transition-state theory with Eckart tunneling on CCSD(T)//ωB97X-D3(BJ) predicts that the metathesis reaction GeH3CH3 + Al(CH3)3 → GeH2(CH3)2 + AlH(CH3)2 in the gas phase (remark: not checked against measurements; its basis overbinds saddles with such heavy atoms, so the barrier is probably too low) has a log₁₀[k∞(100 °C)/(cm³ molec⁻¹ s⁻¹)] of -30.0, a log₁₀[k∞(200 °C)/(cm³ molec⁻¹ s⁻¹)] of -26.7, a log₁₀[k∞(300 °C)/(cm³ molec⁻¹ s⁻¹)] of -24.6 and a log₁₀[k∞(400 °C)/(cm³ molec⁻¹ s⁻¹)] of -23.0.
ωB97M-V with measured sublimation enthalpies predicts that the reaction 1/2 Al(CH3)3(g) + NiCl2(g) → Ni(s) + 1/2 Al(CH3)Cl2(g) + CH3Cl(g) (remark: this method missed its lab check) has a ΔrH(298 K) of -2.06 eV.
LAK on r2SCAN geometries gives an O atom (neighbours Zn at 1.81 Å (which has 3 O), Zn at 1.88 Å (4 O), Zn at 2.06 Å (4 O), Zn at 2.07 Å (4 O); 2.76 Å from the defect) at an O vacancy (charge +2; the missing O was bonded to 1 In and 3 Zn; nearest metals Zn at 2.4 Å, In at 2.4 Å, Zn at 2.5 Å, Zn at 2.7 Å and Zn at 2.9 Å) in amorphous In-Zn oxide (In:Zn = 1:3) (remark: such values missed their lab check; a learned potential made the glass) a ¹⁷O QCC (C_Q) of 3.64 MHz and an electric field gradient asymmetry parameter of 0.49.
hybrid DFT (HSE06) predicts that H interstitial (H_i) near the interface, o-Hf0.5Zr0.5O2(100) on a-Al2O3 (0.1 Å into the amorphous Al2O3 from interface 1, bonded to 1 O at charge +1, bonded to 2 Al at charge -1) (remark: one site in one model; the H stays a proton, with its electrons on the stack's own atoms) has a M_tot (spin) for charge state 0 of 1 μB, a H–O bond length, the shortest bond of the H atom, in charge state 0 of 0.991 angstrom, a q_IAO(H), charge state 0 of 0.38 e and a maximum Hirshfeld spin moment on a single atom (Zr), charge state 0 of 0.47 μB.
rev-vdW-DF2 predicts that the reaction WCl* → W* + Cl* on Si-terminated tetragonal WSi2(112) precovered with 12.1 Si per nm² (1.24 nm² cell) (remark: this method missed its lab check on clean surfaces' barriers; the surface itself rearranges; the layer rearranges into a higher form than its reference, and a lower one may exist) has a transition-state energy relative to the separately adsorbed products of 0.70 eV.
DFT (r2SCAN) gives antimony diffusion via vacancies in Ru2Al3 (space group I4/mmm) (on Al's site, paired with a vacancy of Al) (remark: not checked against measurements; an upper bound; activation energies built on it missed their lab check) a barrier to migration parallel to the (001) plane of 1.77 eV, an upper bound on the 3D migration barrier of 4.11 eV and a maximum saddle-point energy of the dopant-moving jumps, with the lowest dopant–vacancy pair as zero of 1.49 eV.
RPBE gives Ge on Co's site in Co (space group Fm-3m) (remark: this method missed its lab check) a diagonal component of the isotropic elastic dipole tensor, P11 = P22 = P33 (positive for lattice expansion) of 2.6 eV.
transition-state theory on r2SCAN+rVV10 gives the reaction Si-O + H2S → Si-SH + H-O of one molecule with one Si-O bond in amorphous Si36F8O68 representing fluorosilicate glass (SiOF) with 7 at.% F (at one 1.63 Å bond picked for a low product, with the attacked Si bonded to 4 O, and the leaving O to 2 Si at an angle of 128° to the bond) (remark: not checked against measurements; the glass is a bond-switching model; rough, as the saddle's unstable mode wasn't resolved; no tunnelling or back reaction) a log10 of the attempt frequency in s⁻¹ at 25 °C, including the zero-point energy factor of 11.1, a log₁₀ k (k in s⁻¹, from the reactant complex, 400 °C) of -9.4, a common logarithm of the rate per bond in s⁻¹ at sorption equilibrium with 1 bar of gas at 400 °C of -17.7, a log10 of the attempt frequency in s⁻¹ at 400 °C, including the zero-point energy factor of 11.5, a log₁₀ k (k in s⁻¹, from the reactant complex, 900 °C) of -0.4 and a common logarithm of the rate per bond in s⁻¹ at sorption equilibrium with 1 bar of gas at 900 °C of -8.2.
transition-state theory with Eckart tunneling on r2SCAN-D4//ωB97X-D3(BJ) gives the gas-phase ligand exchange GeH3Cl + AlH3 → GeH4 + AlH2Cl (remark: not checked against measurements; overstated, as the saddle lies below the reactants) a log₁₀[k∞(100 °C)/(cm³ molec⁻¹ s⁻¹)] of -10.9, a log₁₀[k∞(200 °C)/(cm³ molec⁻¹ s⁻¹)] of -11.3, a log₁₀[k∞(300 °C)/(cm³ molec⁻¹ s⁻¹)] of -11.5 and a log₁₀[k∞(400 °C)/(cm³ molec⁻¹ s⁻¹)] of -11.7.
DD-PBE0 on HSE06 geometries gives Ge(Y)-Hf(Y) in cubic yttrium oxide (space group Ia-3) (charge -1, spin 1/2, on the Y site with 6 O at a mean 2.28 Å and the Y site with 6 O at a mean 2.28 Å, about C1 symmetry, nucleus: Y with 6 O at 2.27 to 2.33 Å, 3.3 Å from the atom with the most spin) a site spin magnetisation (Voronoi-cell integration) of 0.054 electrons.
r2SCAN+rVV10 gives a bilayer of MoSSe (Se-Mo-S from the bottom) on MoSSe (S-Mo-Se from the bottom) in AbA BcB stacking (under a vertical pressure of 4 GPa, sites lettered from the bottom, anions in capitals) (remark: not checked against measurements) an interlayer spacing d (between the facing atomic planes) of 2.946 angstrom, an electrostatic potential of the top vacuum region relative to the bottom one of -76.2 mV, an interlayer shear mode of rigid layers of 27.8 cm^-1, a LB mode frequency (rigid-layer approximation) of 49.9 cm^-1, a K-point splitting of the top two valence bands of 93 meV and a site-averaged interlayer electrostatic potential difference φ_upper − φ_lower of -71.4 mV.
r2SCAN-D4/SMD//B3LYP-D4 gives Ge–Si scission in SiGe by F⁻(aq) with NH4⁺(aq) (cluster model: GeH3-SiH3) (3 further explicit waters, etchant at 1 mol/L, its parts already together, direct path with no adduct) (remark: this method missed its lab check; in ωB97M-V/SMD it lies below a neighboring minimum, so is no barrier from that side) a Gibbs energy ΔG of transition state 3 (hydrogen transfer step) with respect to infinitely separated reactants at 25 °C of 149.9 kJ mol⁻¹.
DFT (r2SCAN) predicts that CoAl (cobalt aluminide) (space group Pm-3m) (in hydrostatic tension) (remark: run without spin, though a magnetic state lies lower at the highest stress) has a separation of the cobalt–aluminum neighbours most extended by the load under a mean linear strain of 10% of 2.686 angstrom, a separation of the cobalt–aluminum neighbours most extended by the load under a mean linear strain of 12% of 2.735 angstrom, a separation of the cobalt–aluminum neighbours most extended by the load under a mean linear strain of 14% of 2.784 angstrom, a separation of the cobalt–aluminum neighbours most extended by the load under a mean linear strain of 16% of 2.833 angstrom, a separation of the cobalt–aluminum neighbours most extended by the load under a mean linear strain of 18% of 2.882 angstrom and a separation of the cobalt–aluminum neighbours most extended by the load under a mean linear strain of 20% of 2.930 angstrom.
r2SCAN on r2SCAN+rVV10 geometries predicts that a C atom (bonded to 3 H and C; one of 3 alike) of intact adsorbed (3-aminopropyl)triethoxysilane on bare Cu(111) (coverage 0.67 per nm²) has a Bader atomic charge q(C) in the electronic ground state of 0.02 e, a final-state partial charge on C from Bader analysis, including the charge of the core hole of -1.12 e, a gain in QTAIM electron population of the adsorbate due to the core hole (exaggerates the charge transfer) of 0.28 and a max–min spread in initial-state C 1s chemical shifts among like atoms of 0.11 eV.
RPBE on rescaled r2SCAN geometries gives a free-standing (111) slab, 0.39 nm thick, of TaC (tantalum carbide) (space group Fm-3m) (3 atomic layers, both faces Ta-terminated, 300 K, current along [10-1]) (remark: not checked against measurements) a ballistic conductance normalised to width of 4.77 G₀/nm, a ballistic Landauer conductance per cross-sectional area G/A of 0.949 ×10¹⁵ S/m², a per-area ballistic conductance ratio (G/A)/(G/A)_bulk of 0.897 and an electrical conductivity normalized to the bulk value for the same constant relaxation time of 0.322.
r2SCAN on HSE06 geometries predicts that Cu(Zn)-Li(Zn) in ZnO (zinc oxide) (charge 0, spin 1, about Cs symmetry, nucleus: Li with 4 O at 1.93 to 2.17 Å, part of the defect, 3.19 Å from the atom with the most spin) has a ⁷Li isotropic hyperfine coupling constant of -0.36 MHz, an axial component b of the ⁷Li hyperfine tensor (A∥ = A_iso + 2b) of 0.78 MHz, a ⁷Li quadrupole coupling constant (QCC) of -0.16 MHz and a site spin magnetisation (Voronoi-cell integration) of 0.002 electrons.